First-principles data

- C4 Nb2 Si1 Ta1 (P3m1), B atom occupying a C lattice site (BC) (next to 3 Nb and 1 Si), 1 in every 16 substituted: r2SCAN substitution energy E_sub 0.73 eV
- Al8 As3 P2 Sb3 (Cm), Se atom occupying a Sb lattice site (SeSb) (site 1 of 3), 1 in every 12 substituted: r2SCAN (remark: doubtful) substitution energy E_sub -0.41 eV
- Mn2 Ni7 Y3 (C2/m), Co atom occupying a Mn lattice site (CoMn), 1 in every 6 substituted: r2SCAN substitution energy E_sub 0.31 eV
- Ag2 Ca1 Ga2 (I4/mmm), Sn atom occupying a Ga lattice site (SnGa), 1 in every 18 substituted: HSE06 substitution energy E_sub 0.02 eV
- In2 N3 Sc1 (P-3m1), Hf atom occupying a Sc lattice site (HfSc), 1 in every 4 substituted: LDA (remark: doubtful: it includes the strain energy of another functional's geometry) substitution energy E_sub 0.99 eV
- Zn2Ti3O8 (C2/m), Cd substituting for Zn, 1 in 4: r2SCAN+D3(BJ)-ATM substitution energy E_sub 0.72 eV
- PbSn4Te5 (C2/m), Sb substituting for Sn (site 2 of 2), 1 in 12: r2SCAN (remark: doubtful: it includes the strain energy of another functional's geometry) substitution energy E_sub 1.05 eV
- As1 In4 P2 Sb1 (Cm), Ge atom occupying a P lattice site (GeP) (site 3 of 4), 1 in every 8 substituted: PET-MAD-S 1.6 (machine-learned potential) substitution energy E_sub 1.18 eV
- In2 N1 P1 (P3m1), Zr atom occupying an In lattice site (ZrIn) (site 2 of 6), 1 in every 18 substituted: MACE-MPA-0 (machine-learned potential) substitution energy E_sub -1.28 eV
- Co1 Ru2 (P-3m1), Pd atom occupying a Ru lattice site (PdRu), 1 in every 18 substituted: r2SCAN (remark: doubtful) substitution energy E_sub -0.07 eV
- Ba4 Nb2 O9 (P6₃/m), Cs atom occupying a Ba lattice site (CsBa) (site 3 of 3), 1 in every 8 substituted: SevenNet-0+D3(BJ) (machine-learned potential) substitution energy E_sub 3.41 eV
- WFe2Al (P4/mmm), In substituting for Al, 1 in 8: r2SCAN (remark: doubtful: the cells may be in different spin or electronic states, so their differences needn't come from the stated change) substitution energy E_sub -1.20 eV
- Au1 In8 Y2 (Cmmm), La atom occupying an Y lattice site (LaY), 1 in every 6 substituted: PET-OMat-S (machine-learned potential) substitution energy E_sub -0.41 eV
- Ag1 Nb6 Pt1 (Pm-3), Au atom occupying an Ag lattice site (AuAg), 1 in every 4 substituted: SG4 substitution energy E_sub -1.16 eV
- Y5Ru2Ga (Fmmm), Cd substituting for Ga, 1 in 4: GAM (remark: doubtful: it includes the strain energy of another functional's geometry) substitution energy E_sub 0.62 eV
- Hg1 S3 Zn2 (P2₁), Ag atom occupying a Hg lattice site (AgHg), 1 in every 4 substituted: r2SCAN substitution energy E_sub 0.79 eV